Simulation summary

crystal, symmetry, system, functional, remark, result
BaSrTiSnO₆, #47, "+2.4% biaxial strain in (100), no Poisson relaxation", DFT (LDA), doubtful, ΔE vs. the undeformed cell 17.95 meV/atom
CoMnO₃, #148, +1.6% (0001) biaxial strain, MACE-MPA-0 (machine-learned potential), not the ground state, ΔE vs. the undeformed cell 4.882 meV/atom; average in-plane stress (σxx + σyy)/2 (tensile > 0) 4.639 GPa